First-principles data

| Formula | Symmetry | Case | Functional | Result |
|---|---|---|---|---|
| LiRh2Zr | P4/mmm | applied [110]–[001] shear of +2.4% | DFT-LDA | electronic density of states near the Fermi level (within about 0.2 eV) 0.439 states/eV per atom; ⟨v_F⟩ 5.170 10⁵ m/s; total energy per atom referenced to zero strain 1.958 meV/atom; shear component of the stress tensor 1.823 GPa |
| Ru4VSc3 | P4/mmm | - | GGA-PBEsol | electronic density of states near the Fermi level (within about 0.2 eV) 0.510 states/eV per atom; G_Hill 79.00 GPa; Hill-averaged Young's modulus 206.7 GPa; C11 338.5 GPa; C12 104.2 GPa; C13 108.2 GPa |
| Rh3La2Ge | R-3m | (0001)-plane biaxial strain: -4.5%, cell clamped out of plane | GGA-PBEsol | electronic density of states near the Fermi level (within about 0.2 eV) 0.521 states/eV per atom; total energy per atom referenced to zero strain 78.17 meV/atom; ⟨σ_∥⟩ (tension positive) -17.09 GPa |
| Ti2Ge | I4/mcm | - | vdW-DF-cx | electronic density of states near the Fermi level (within about 0.2 eV) 0.526 states/eV per atom |
| ZnPdLa2As2O2 | P-4m2 | - | HLE17 | electronic density of states near the Fermi level (within about 0.2 eV) 0.513 states/eV per atom |
| Cu2ScLa | P4/mmm | - | DFT-LDA | electronic density of states near the Fermi level (within about 0.2 eV) 0.898 states/eV per atom; ⟨v_F⟩ 3.849 10⁵ m/s |
| Au2As | Fm-3m | - | HSE | electronic density of states near the Fermi level (within about 0.2 eV) 0.290 states/eV per atom; ⟨v_F⟩ 9.676 10⁵ m/s |
| MgGe2 | R-3m | - | r²SCAN | electronic density of states near the Fermi level (within about 0.2 eV) 0.235 states/eV per atom; ⟨v_F⟩ 7.512 10⁵ m/s; unscreened plasma energy averaged over polarisation directions 4.357 eV; free-carrier plasma energy in the ab plane 3.720 eV; intraband plasma energy for polarisation parallel to the c axis 5.411 eV; orientationally averaged ρλ figure of merit 21.18 10⁻¹⁶ Ω m² |